Simulation summary

| crystal | system | functional | remark | result |
|---|---|---|---|---|
| β-Si3N4 | Ti-vacancy pair (Ti_Si–v_N), charge -2, spin 1/2, on the N site with 3 Si at a mean 1.74 Å, about Cs symmetry, nucleus: N with 2 Si at 1.67 Å and 1 Ti at 2.01 Å, 2.01 Å from the atom with the most spin, mean of 2 alike | DD-PBE0 on HSE06 geometries | - | isotropic ¹⁴N hyperfine coupling a -2.92 MHz; axial ¹⁴N hyperfine coupling b (A∥ = a + 2b) -0.36 MHz; quadrupole coupling eQVzz/h of ¹⁴N 1.34 MHz; net spin on the atom (in its Voronoi cell) 0.008 electrons |
| wurtzite GaN | Si-vacancy pair (Si_Ga–v_Ga), charge +1, spin 3/2, about C1 symmetry, nucleus: N with 3 Ga at 1.93 to 1.94 Å, with the most spin | HSE06 hybrid DFT | a state with opposed spins is lower; the ground state is unsure | isotropic ¹⁴N hyperfine coupling a 11.5 MHz; axial ¹⁴N hyperfine coupling b (A∥ = a + 2b) 13.0 MHz; quadrupole coupling eQVzz/h of ¹⁴N 4.45 MHz; field-gradient asymmetry η 0.03; net spin on the atom (in its Voronoi cell) 0.874 electrons; net s spin on the atom (in its PAW sphere) 0.023 electrons |
| 2H-AlN | N-on-Al antisite defect, charge -3, spin 1/2, about C1 symmetry, nucleus: N with 4 Al at 1.80 to 2.10 Å, 2.83 Å from the atom with the most spin | PBEsol on HSE06 geometries | - | isotropic ¹⁴N hyperfine coupling a 4.28 MHz; axial ¹⁴N hyperfine coupling b (A∥ = a + 2b) 1.31 MHz; quadrupole coupling eQVzz/h of ¹⁴N -0.48 MHz; net spin on the atom (in its Voronoi cell) 0.025 electrons |